bare (101) surface of anatase TiO$_{2}$, C atom (bonded to 3 H and Si; one of 3 alike) of intact adsorbed SiHMe3, areal coverage of 0.86 per square nanometer by PBEsol ΔSCF on r2SCAN+rVV10 geometries (remark: not checked against measurements) => core-level C 1s binding-energy shift (relative to C bonded to 3 H and Si in gaseous SiHMe3) -0.32 eV
Ir_2 supported on Si(100)(2×1)-H, two H per dimer (one on each dimer atom), putative global minimum, including any reaction with the surface by r2SCAN+rVV10 (remark: an atom lies within the surface; the lowest form lies wholly beneath the top layer; it reacts with the surface, and a lower structure may well be missing) => smallest Ir-Ir separation within the cluster 3.22 Å, nearest-neighbor distance to a surface Si atom 2.27 Å, overall charge state of the cluster from Bader charge analysis -2.86 e, adhesion energy from a single-point free-cluster reference at the supported geometry (positive if bound) 10.64 eV